First-principles data

Task: estimate the GGA-PBE result for disodium oxide (No. 224) (with the lattice vectors of Ag2O).
Answer: average nearest-neighbour interatomic distance 2.085 angstrom and average of the 2 shortest interatomic distances from the Na site 2.085 angstrom

Q: What does GGA-PBE give for MgTe (P63mc) (at 4.5 GPa)?
A: The volumetric change is -10.03 %.